Calculated properties

HfWN2(11-20) slab (P-6m2), 5.9 Å thick film by DFT (PBE) -> workfunction 4.12 eV
In5GaAs2P4 (P1) by AM05 (remark: doubtful: it includes the strain energy of another functional's geometry) -> ΔEf -0.23 eV per atom
SnPt2SSe5 (Cm) by PBE+D3(BJ) -> cell volume per atom 21.2 Å³/atom
ZrTaIr2Si2 (Pmn21) by MACE-MPA-0 (machine-learned potential) -> bulk modulus B0 238 GPa
TaSiC2 (P-4m2) by DFT (PBEsol) -> lattice parameter a 3.206 Å, c 4.766 Å, ρ 7.900 g/cc, nearest-neighbor distance averaged over all atoms 1.963 Å, mean interatomic distance between tantalum and its 4 nearest neighbouring atoms 2.073 Å
Mg4Zn4Te5Se3 (Pm) by DFT-LDA -> directional harmonic mean hole mass ⟨1/mh*⟩⁻¹ 0.345 mₑ
CuPt-type In0.5Ga0.5As, Si on the Ga site (Si_Ga), 1 out of 7 by r2SCAN meta-GGA -> lattice parameter a 4.174 Å, c 20.47 Å, average distance from the dopant site to its 4 nearest neighbors 2.440 Å, volumetric strain based on volume per atom 0.503 %
ordered Zr0.5Ti0.5Si(010) slab (Pmc2_1), 5.1 Å thick film by PW91 -> N(E) within ~0.2 eV of EF 1.174 states/eV per atom
L10 NiFe (P4/mmm), (110) surface, 3.5 Å film by DFT (PBEsol) -> magnetic moment 1.78 μ_B/atom
zinc-blende Si0.5Ge0.5(110) slab, H-passivated thin film, t = 4.0 Å by WC -> calculated minimum direct band gap 2.079 eV
SnGe4Se2Te3 (Cm), Bi on the Se site (Bi_Se) (site 2 of 2), 1 out of 6 by DFT (PBEsol) (remark: doubtful) -> substitutional energy 1.18 eV
ordered Cd0.5Zn0.5O, (11-20)-oriented slab, thickness t ≈ 8 Å (ordered-cell indices), Sn substitution at the outermost Cd sites by HSE06@PBE -> calculated minimum direct band gap 2.424 eV
InGa4As2P3 (P1) by DFT (PBE) (remark: doubtful: it includes the strain energy of another functional's geometry) -> ΔEf -0.34 eV per atom
Cd3S2Te (C2/m) by LAK -> N(E) within ~0.4 eV of EF 0.077 states/eV per atom
platinum digermanide(010) slab (Pnnm), 12.4 Å thick film by DFT (PBE) -> surface energy 1.07 J/m2
Al2O3 (Pbcn) by HSE06@PBE -> calculated band gap Eg 7.14 eV [measured: Al2O3 (sapphire, R-3c): band gap 9.0 eV]
CsFe2SiAs(100) slab (I4mm), 5.5 Å thick film by DFT (PBE) (remark: doubtful: it includes the strain energy of another functional's geometry) -> surface energy 0.75 J/m2
hexagonal molybdenum monophosphide(11-20) slab, 11.2 Å thick film by DFT (PBEsol) -> nearest-neighbor distance averaged over all atoms 2.409 Å, film thickness measured between the outermost atomic centers 9.899 Å, closest atom–atom distance 2.359 Å
ScIn2GaO6 (R3), Si on the Ga site (Si_Ga), 1 out of 4 by MACE-MPA-0 (machine-learned potential) -> substitutional energy -1.63 eV
SnGe2SeTe2 (P3m1) by MACE-MPA-0 (machine-learned potential) -> lowest zone-center optical phonon frequency (negative if imaginary) 47.68 1/cm
AlCu(010) slab (P2_1/m), 5.4 Å thick film by MACE-MPA-0 (machine-learned potential) -> surface energy 1.25 J/m2
Bi5SbTe9, neutral Te vacancy (V_Te) (site 7 of 9) in a sheet, supercell of 30 atoms by LAK (remark: doubtful) -> E_vac − E_CBM 4.12 eV
NbMo2S6 (Cm), 2D sheet, 1 monolayer by PBE+D3(BJ) -> N(E) within ~0.2 eV of EF 0.454 states/eV per atom
Y3In3Ga2N8 (Cm) by revPBE (remark: doubtful: it includes the strain energy of another functional's geometry) -> ΔEf -0.30 eV per atom